DFT results

At the PET-OMat-S (machine-learned potential) level, As4 Ge3 in #227 shows a B_0 of 56 GPa.

At the PBEsol level, Ga2 Se6 Sr3 in #139 shows a B_0 of 47 GPa.

According to HSE06, Ag1 Eu1 Ge2 Pt1 in #119 (remark: not the ground state) has a B_0 of 87 GPa.

At the PET-OMat-S (machine-learned potential) level, Be1 Li2 Si1 Te4 in #82 shows a B_0 of 30 GPa.

According to PBEsol, Al4 Eu2 Ni1 Pd1 Zn2 in #38 has a B_0 of 81 GPa.

At the PBEsol level, Pd2 Pt1 Zn1 in #123 shows a B_0 of 204 GPa.

At the PET-OMat-S (machine-learned potential) level, Al1 Mg2 Si1 in #38 shows a B_0 of 54 GPa.

According to HSE06, La2AuGe in Amm2 has a B_0 of 65 GPa.

According to SevenNet-l3i5 (machine-learned potential), O2 Sc2 Se1 in #164 has a B_0 of 106 GPa.

According to HSE06, Ir1 Ti1 in #63 has a B_0 of 254 GPa.

According to PBEsol, Au1 Ni1 Y1 Zn1 in #160 has a B_0 of 100 GPa.

At the rVV10 level, F8 Mg1 O2 V2 in #12 shows a B_0 of 24 GPa.

At the PBEsol level, Al2 Cu1 Pt2 in #156 shows a B_0 of 166 GPa.

According to PBEsol, As1 Nb2 Sb3 Ta2 in #25 has a B_0 of 151 GPa.

According to SevenNet-l3i5 (machine-learned potential), Cd1 Mg2 Se4 Zn1 in #160 has a B_0 of 46 GPa.

According to PBEsol, O4 Sr1 W1 in #13 has a B_0 of 87 GPa. In experiments on O4 Sr1 W1 (I41/a), the bulk modulus is 64 GPa.

According to PBEsol, NbAuIn2 in P4/mmm has a B_0 of 133 GPa.

According to PET-OMat-S (machine-learned potential), Co1 Nb1 Ru1 Si2 in #119 has a B_0 of 200 GPa.

According to PET-OMat-S (machine-learned potential), Ga1 Ge1 La2 Si2 in #187 has a B_0 of 64 GPa.

According to PBEsol, Bi1 Cu1 O2 in #194 has a B_0 of 107 GPa.

According to PBEsol, Mg1 Sc1 Zr1 in #129 has a B_0 of 60 GPa.

At the PBEsol level, ordered Sc₀.₅In₀.₅N in #129 shows a B_0 of 194 GPa.

According to LDA, I6 V1 Zr1 in #162 (remark: not the ground state) has a B_0 of 15 GPa.

According to MACE-MPA-0 (machine-learned potential), Rb4GaI5 in I4 has a B_0 of 10 GPa.